Computed values

Crystal, Space group, Theory, Result
LiO₆Si₂V, Pbcn, r²SCAN+U, ferromagnetic stabilization energy at fixed geometry -20.2 meV per magnetic atom; change in ferromagnetic stabilization energy per 1% increase in volume 2.93 meV per magnetic atom; relative volume excess of the ferromagnetic state over the antiparallel spin state 0.32 %; moment magnitude with parallel spin alignment relative to that with antiparallel alignment 1.01; magnitude of the change in the energy difference between parallel and antiparallel spin configurations on 1% volume expansion 2.93 meV per magnetic atom; abs(ΔV/V) required for degeneracy of the parallel and antiparallel spin configurations 5.7 %
CCl₄S₃, P1̄, r²SCAN+rVV10, magnetization M 0.00 μB/atom
Cu₂MgTi, P4/mmm, r2SCAN, largest atom-resolved magnetic moment 0.39 μ_B; μ_0M_s 0.12 T; magnitude of the spin polarisation P at the Fermi energy 26 %; energy change from FM to the most stable non-FM ordering 0.0 meV per magnetic atom
AuCsNi₂Se₄, Cmmm, r²SCAN+rVV10, V/N 27.7 A^3/atom
half-Heusler FeSbV, -, PBE, theoretical band gap 0.34 eV
Cu₂NaO₄Rb, Cmmm, "a learned potential, harmonic, on a structure that the potential relaxed and DFT didn't", "MLIP-predicted lowest ω_opt(Γ) (< 0 if imaginary) 37 cm-1; ω_max(Γ) (MLIP, no LO-TO splitting) 711 cm-1; MLIP-predicted frequency of the softest cell-doubling mode (negative for an unstable mode) 23 cm-1; frequency of the most unstable phonon mode with a machine-learned interatomic potential (negative, or 0 if all modes are stable) 0 cm-1; highest phonon frequency from a machine-learned interatomic potential 743 cm-1; average phonon frequency from a machine-learning interatomic potential 328 cm-1"
BClO₃Si, P3̄, vdW-DF-cx, volumetric mass density 1.89 g cm⁻³; E_hull (compound itself excluded from the hull) 40 meV/atom
WMoNi4Ir2, P4/mmm, r2SCAN, ΔH_f -0.08 eV/atom